Simulation summary

Within DFT-PBEsol, a (11-20)-oriented NiAs-type NbS surface in P6_3/mmc, No. 194 (t_film = 4.9 Å) is found to have a surface energy γ of 1.4 J m-2.